First-principles data

NaLiIn2O4 [I-4] by HSE06 (remark: doubtful: it includes the strain energy of another functional's geometry) → mixing enthalpy with respect to I-42d NaInO2 and I-42d LiInO2 18.61 meV/atom